Calculated properties

[DFT-PBEsol] CaBe2Ge2-type Pt2SrAs2, under biaxial strain of -2.4% in the (100) plane: lattice constant c = 9.732 Å, density = 10.83 g/cm³, mean distance to the nearest neighbour = 2.617 Å, shortest distance from As to its first shell of neighbours = 2.448 Å, longest distance from As to its first shell of neighbours = 2.603 Å, strain normal to the (100) plane = 3.150 %
[DFT-PBEsol] tetragonal TiBaO3, under biaxial strain of +1.5% in the (100) plane: lattice constant c = 4.097 Å, density = 6.000 g/cm³, mean distance to the nearest neighbour = 2.085 Å, shortest distance from O to its first shell of neighbours = 1.833 Å, longest distance from O to its first shell of neighbours = 2.015 Å, strain normal to the (100) plane = -0.986 %; vs lab value: unstrained TiBaO3 (tetragonal perovskite, P4mm): a = 3.992, c = 4.032 Å; unstrained TiBaO3 (tetragonal, P4mm): density = 6.08 g/cm³ (293 K)